Simulation summary

1. amorphous In-Zn oxide (In:Zn = 1:1), O atom (bonded to 1 In and 3 Zn at 1.91 to 2.17 Å), defect-free, quenched sample 5: LAK on r²SCAN geometries (remark: such values missed their lab check; a learned potential made the glass) quadrupole coupling C_Q of ¹⁷O 1.77 MHz
2. monoclinic ZrO2 in P21/c, Ti on Zr's site, net spin 2 μB at charge +2 and 1 μB at charge +1: HISS (remark: the same atoms are lower as another defect; such values missed their lab check) effective phonon energy (charge +2, along the +2/+1 configuration coordinate) 35 meV, relaxation energy (charge +1, from the geometry of charge +2) 1.44 eV, Huang Rhys factor (charge +1, from the geometry of charge +2) 35, effective phonon energy (charge +1, along the +2/+1 configuration coordinate) 37 meV, emission width at 0 K (electron capture at charge +2) 0.59 eV
3. a-InGaZnO$_4$ at a low density of 5.24 g/cm³, O atom (bonded to 1 Ga and 2 Zn; 3.14 Å from the defect) at an O vacancy (charge +2; the missing O was bonded to 1 In, 1 Ga and 1 Zn; nearest metals Ga at 2.4 Å, In at 2.5 Å, Zn at 2.6 Å, Ga at 2.8 Å and Zn at 3.3 Å): HSE06 on r²SCAN geometries (remark: such values missed their lab check; a learned potential made the glass) quadrupole coupling C_Q of ¹⁷O 5.11 MHz
4. a free-standing (011) film of 8 cation layers cut from non-polar orthorhombic (Pbcn) Hf0.5Zr0.5O2, indexed on a 4.9 × 5.7 × 5.2 Å cell, Hf and Zr in alternate planes, with 3 H2O taken up on each face per 38 Å² cell: LDA on r²SCAN+rVV10 geometries (remark: not checked against measurements) energy relative to the bulk monoclinic (P21/c) phase and free H2O at 0 K 53.2 meV per cation, energy of the crystal that it was cut from relative to the bulk monoclinic (P21/c) phase 194.4 meV per cation
5. α-cristobalite SiO$_2$ (101) slab, NH$_2$ coverage 4.9 nm⁻², etch step (*O)2SiF2 + HCl(g) → (*O)SiClF2 + *OH (HCl breaking the Si-O back bond; once the site has reacted with 1 HF), 1.63 nm² supercell: transition-state theory on RPBE//r²SCAN+rVV10 (remark: r2SCAN+rVV10 missed its lab check on barriers; the surface is metastable, as it has a lower form; this method's largest rise lies between other states) log10 of the rate of crossing the barrier in s⁻¹ (from the gas at 1 Torr, per free site, 25 °C) -22.2, log10 of the rate of crossing the barrier in s⁻¹ (from the gas at 1 Torr, per free site, 250 °C) -11.8, log10 of the rate of crossing the barrier in s⁻¹ (from the gas at 1 Torr, per free site, 600 °C) -6.2
6. h-boron nitride in P6$_3$/mmc, #194, complex of a carbon-for-nitrogen substitution and a boron monovacancy, at the measured lattice, charge -1, spin 1/2, about C1 symmetry, nucleus: B with 2 N at 1.40 to 1.45 Å and 1 C at 1.56 Å, 1.56 Å from the atom with the most spin: r²SCAN on HSE06 geometries (remark: a lower, rearranged state exists; in a test radical the isotropic part was over 25% off the all-electron value) isotropic ¹¹B hyperfine coupling a -17.6 MHz, axial ¹¹B hyperfine coupling b (A∥ = a + 2b) 3.11 MHz
7. the gas-phase ion-pair formation e⁻ + NbCl5(NMe3) → NbCl4(NMe3)⁺ + Cl⁻ + e⁻: B2GP-PLYP-D3(BJ)//ωB97X-D3(BJ) (remark: not checked against measurements) thermochemical threshold energy at 0 K 6.36 eV
8. amorphous In-Ga-Zn-O (In:Ga:Zn = 10:1:1), In atom (bonded to 5 O; 2.93 Å from the defect) at interstitial H (charge -1; as a hydroxyl; nearest metals Ga at 2.5 Å, In at 2.7 Å, In at 2.9 Å, In at 2.9 Å and In at 2.9 Å): r²SCAN (remark: such values missed their lab check, which had only other elements; a learned potential made the glass; metals trap two of the electrons, and in HSE06 such forms are almost never as stable as charge +1) quadrupole coupling C_Q of ¹¹⁵In 324 MHz, field-gradient asymmetry η 0.69
9. In-Zn-O in the amorphous phase (In:Zn at. ratio 2:1), O atom (bonded to 2 In and 1 Zn at 1.97 to 2.04 Å), quenched sample no. 3, free of defects: LAK on r²SCAN geometries (remark: such values missed their lab check; a learned potential made the glass) quadrupole coupling C_Q of ¹⁷O -2.31 MHz
10. Mo(110) surface with a 1/2 ML (2×1) oxygen overlayer in threefold sites, N atom (in C3H8N; bonded to 2 C, and to 2 Mo of the surface) of reacted Hf(NEtMe)4 (split into C9H24HfN3 (on Mo and O) and C3H8N (on Mo)), surface coverage 0.55 nm⁻²: r²SCAN on r²SCAN+rVV10 geometries (remark: other products may be lower) Bader charge of N (ground state) -1.18 e, Bader charge of N (with the core hole, counting its charge) -1.18 e, adsorbate's gain of Bader electrons with the core hole (which overstates the charge transfer) 0.61
11. Ga-Zn-O in the amorphous phase (Ga:Zn at. ratio 2:1), O atom (bonded to 3 Ga; 3.40 Å from the defect) at an O vacancy holding one H (charge -1; as H on metal; the missing O was bonded to 2 Ga and 1 Zn; nearest metals Ga at 1.6 Å, Zn at 1.8 Å, Ga at 3.1 Å, Zn at 3.4 Å and Ga at 3.5 Å): LAK on r²SCAN geometries (remark: such values missed their lab check; a learned potential made the glass; metals trap two of the electrons) quadrupole coupling C_Q of ¹⁷O 4.83 MHz
12. reaction Ni(iPr-amd)2* → Ni(iPr-amd)* + iPr-amd* on Al/Ni-terminated NiAl(110) precovered with 3.0 C2H5 per nm², 1.64 nm² cell, iPr-amd: N,N'-diisopropylacetamidinate: rev-vdW-DF2 (remark: the surface itself rearranges; DFT didn't follow the whole path) Ni-N distance in the transition state (breaking bond) 1.99 Å, magnitude of the transition state's imaginary frequency (rigid slab) 53 cm-1, net Bader charge on the adsorbate in the transition state -1.26 e, zero-point correction to the forward barrier 0.00 eV
13. AlN(10-10), with one NH2 on each top Al and one H on each top N, band of the Hf-N stretch of NH2 bonded to Hf (mixed with the antisymmetric Al-N stretch of NH bonded to three Al; one mode per cell) at the reacting site before the step N-H* + N-Hf(NH2)3* → (N)2Hf(NH2)2* + NH3 (earlier: HfCl4 binds at N-H and loses Cl as HCl, then NH3 replaces the grafted group's Cl with NH2, releasing HCl (three times)), 0.9 nm² cell: r²SCAN+rVV10 mean length of the stretching bonds 2.088 Å, Cartesian force constant between the bond's two atoms (along the bond) 14.2 eV/Å²
14. hydroxylated monoclinic HfO$_2$(001) surface (7.6 bridging OH/nm²), Cl atom (in Cl4Ta; bonded to Ta, and to Hf of the surface) of the adsorbed product of the step O-H* + TaCl5 → O-TaCl4* + HCl, surface coverage 0.95 nm⁻²: HSE06 ΔSCF on r²SCAN+rVV10 geometries (remark: not checked against measurements; the product may have lower forms) core-level Cl 2p3/2 binding-energy shift (relative to Cl bonded to Ta in gaseous TaCl5, a mean over 5 such atoms) -2.06 eV
15. product complex of the gas-phase protolysis Ru(CH2CHCH2)2(cod) + HI → Ru(CH2CHCH2)(cod)I + CH3CHCH2, singlet; cod: 1,5-cyclooctadiene: ωB97M-V//ωB97X-D3(BJ) (remark: not checked against measurements) enthalpy at 298 K relative to the separated reactants -89.2 kJ/mol
16. amorphous In-Ga oxide (In:Ga = 1:5), O atom (bonded to 3 Ga; 2.79 Å from the defect) at an O vacancy holding one H (charge +1; as H on metal; the missing O was bonded to 3 Ga; nearest metals Ga at 1.9 Å, Ga at 2.1 Å, Ga at 2.4 Å, Ga at 3.4 Å and Ga at 3.6 Å): HSE06 on r²SCAN geometries (remark: such values missed their lab check; a learned potential made the glass; includes a lasting rearrangement of the glass) quadrupole coupling C_Q of ¹⁷O 5.68 MHz
17. Ta(110) surface, no adsorbates or surface termination groups, reaction F* + BF2* → BF3 (ligand's removal by a reducing agent's fragment; following BF3 → BF2* + F*; the grafted B is bonded to three Ta of the surface), surface cell area 1.23 nm²: RPBE//r²SCAN+rVV10 (remark: not checked against measurements) reaction energy (to the separated products) 0.61 eV, reaction energy (to the adsorbed products, before desorption) 0.52 eV, desorption energy of the gaseous product 0.09 eV
18. tetragonal intermetallic Ru$_2$Al$_3$ in I4/mmm, #139, vacancy-mediated migration of gallium, on the Ru sublattice, in a pair with one Ru vacancy: optB86b-vdW on r²SCAN geometries (remark: not checked against measurements; an upper bound; activation energies built on it missed their lab check) migration barrier (within the (001) plane) 3.21 eV, upper bound on the migration barrier (in all three dimensions) 6.10 eV, top of the highest hop in which the guest moves (above the lowest guest-vacancy pair) 2.15 eV
19. β-Si$_3$N$_4$(0001) surface with 6.0 NH$_2$/nm² and 6.0 NH/nm², reaction Al-N-H* + Ti(NMe2)4 → Al-N-Ti(NMe2)3* + HNMe2 (next cycle's ligand exchange; following N-H* + AlMe3 → N-AlMe2* + CH4 and then N-AlMe2* + NH3 → N-AlMe(NH2)* + CH4 and then N-AlMe(NH2)* + NH3 → N-Al(NH2)2* + CH4; the grafted Al is bonded to one N and two NH2 of the surface), 1.50 nm² surface cell: r²SCAN+rVV10 H-N distance at the transition state (a bond that the reaction forms) 1.33 Å, Ti-N distance at the transition state (a bond that the reaction forms) 2.17 Å, N-H distance at the transition state (a bond that the reaction breaks) 1.27 Å, Ti-N distance at the transition state (a bond that the reaction breaks) 2.42 Å, lower bound on the transition state's imaginary frequency 1084 cm-1
20. hydrogenated amorphous silicon carbide (SiC:H) with 42% H (modelled as Si40C44H60), reaction Si-CH3 + HBr → Si-Br + CH4 of one molecule with one Si-CH3 bond, at one 1.89 Å bond picked as typical, with the attacked Si bonded to 3 C and 1 Si, and the leaving C to 3 H and 1 Si at angles of 107°, 107° and 119° to the bond: transition-state theory on r²SCAN+rVV10 (remark: not checked against measurements; the glass is a bond-switching model; may be several orders of magnitude too high; the highest of 2 saddles; rough, as the saddle's unstable mode wasn't resolved; no tunnelling or back reaction) log10 of the rate constant in s⁻¹ (once the molecule is beside the bond, 25 °C) -23.0, log10 of the rate per bond in s⁻¹ (in equilibrium with the gas at 1 bar, 25 °C) -23.0
21. In-Ga-O in the amorphous phase (In:Ga at. ratio 2:1), Ga atom (neighbours O at 1.83, 1.86, 1.87 and 1.89 Å; nearest metal Ga at 3.07 Å; 1.77 Å from the defect) at an O vacancy (charge +2; the missing O was bonded to 3 In and 1 Ga; nearest metals Ga at 1.8 Å, In at 2.1 Å, In at 2.1 Å, In at 2.6 Å and Ga at 3.8 Å): r²SCAN (remark: such values missed their lab check; a learned potential made the glass; includes a lasting rearrangement of the glass) quadrupole coupling C_Q of ⁷¹Ga -17.5 MHz, field-gradient asymmetry η 0.81
22. clean CoO(100), reaction Co* + 2 CF3COOH(g) → Co vacancy holding 2 H + Co(CF3COO)2(g) at a top Co atom (originally bonded to 5 O), surface unit cell of 1.42 nm²: r²SCAN+rVV10 (remark: this method missed its lab check on which materials etch; a structure isn't fully relaxed) overall reaction energy per atom removed 0.47 eV
23. thermal (plasma-free) ALD of W on W(110), WOF$_4$ + HCOOH chemistry, doses: 10 Pa for 2 s then 100 Pa for 10 s, with 5 s purges: a mean-field microkinetic model on r²SCAN+rVV10//rev-vdW-DF2 (worse than guessing on published processes) (remark: this model missed its lab check; saturation is unsure, as dense layers rebuild the surface; no growth of W, with solid W17O47 favoured; that may be false, as this functional puts deposition too far uphill) net W growth per cycle (400 °C) 0.00 atoms/nm²
24. wurtzite zinc(II) oxide in P6$_3$mc, #186, complex of an aluminum-for-zinc substitution and a copper-for-zinc substitution, defect charge +1, Cs point symmetry: r²SCAN mean distance from Al to 4 O neighbours (for the defect's Al) 1.789 Å, net spin moment 1 μB
25. cubic ruthenium aluminide in Pm$\bar{3}$m, #221, vacancy-mediated migration of germanium, Ge on an Ru site next to an Ru vacancy, the lowest-energy complex having Ge shifted to Al's site, μ limits set by elemental references or spontaneous vacancies, other phases excluded: PBEsol on r²SCAN geometries (remark: the same calculation in r2SCAN missed its lab check; an upper bound; diffusion in real samples may be far faster) activation energy of diffusion with equilibrium vacancies (Ru-rich) 3.55 eV, activation energy of diffusion with equilibrium vacancies (Al-rich) 2.30 eV
26. bare Ge(111), with adatoms and rest atoms (2×2), etch step CF3I(g) → CF3 (on 1 Ge) + I (on 1 Ge) (CF3I breaking its C-I bond), 1.66 nm² supercell: r²SCAN+rVV10 (remark: not checked against measurements) adsorption energy before reaction (negative if bound) -0.44 eV, reaction energy (from the separated reactants to the product) -2.07 eV
27. amorphous InGa$_3$Zn$_2$O$_8$ with an amorphous Al$_2$O$_3$ overlayer, O atom (bonded to 1 Al at 1.81 Å, 1 Ga at 1.82 Å and 1 In at 2.24 Å; 1.9 Å from the defect's centre; 0.6 Å into the amorphous InGa3Zn2O8 from the interface) at an O vacancy (charge +2; 0.2 Å into the amorphous InGa3Zn2O8 from the interface) in a stack: r²SCAN ΔSCF on HSE06 geometries (remark: atoms' shifts narrowly missed their lab check; one small model of the interface; includes a wider rearrangement of the stack) core-level O 1s binding-energy shift (relative to the same atom without the defect) 0.26 eV
28. rutile germania, silicon-for-oxygen substitution, chemical potentials referenced to the elemental phases: r²SCAN with HSE06 band edges (remark: an unsure finite-size correction; not checked against measurements) formation energy with Fermi level in mid gap 3.86 eV, most stable charge with Fermi level in mid gap 4 e
29. gas-phase proton-transfer reaction Sn(CH$_3$)Cl$_3$ + HCl → SnCl$_4$ + CH$_4$: PW6B95-D3(BJ)//ωB97X-D3(BJ) (remark: the same calculation in ωB97M-V missed its lab check on activation energies) activation enthalpy at 298 K (from separated reactants, singlet path) 141.4 kJ/mol
30. cubic Ga$_7$AlAs$_8$ (gallium aluminum arsenide) in F$\bar{4}$3m, #216, bromine-for-arsenic substitution, ordered alloy, 16e site, 4 Ga neighbours at a mean 2.46 Å: r²SCAN Bader charge of the Br atom (defect charge +2) -0.57 e
31. Ga-Zn-O in the amorphous phase (Ga:Zn at. ratio 1:2), O atom (bonded to 4 Zn; 2.56 Å from the defect) at an O vacancy holding one H (charge +1; as H on metal; the missing O was bonded to 4 Zn; nearest metals Zn at 1.7 Å, Zn at 1.9 Å, Zn at 2.1 Å, Zn at 2.4 Å and Zn at 3.4 Å): r²SCAN (remark: not checked against measurements; a learned potential made the glass; without the cell's charged background, about 0.2 eV higher per unit of positive charge; with the core hole its sign may differ) initial-state O 1s binding-energy shift (relative to its element's mean in the defect-free film) 0.02 eV, initial-state O 1s binding-energy shift (relative to the same atom without the defect) 0.44 eV
32. wurtzite AlN with 8.33% Ca and 8.33% Zr on the cation sublattice, biaxially strained (+1%) (0001) film, single Al$_{40}$Ca$_4$Zr$_4$N$_{48}$ SQS, coherent polarization reversal through the layered hexagonal phase: r²SCAN (remark: the same calculation in r2SCAN+rVV10 missed its lab check; real films switch at far lower fields) intrinsic coercive field from the path's steepest slope (forward) 27.7 MV/cm, intrinsic coercive field from the path's steepest slope (backward) 26.5 MV/cm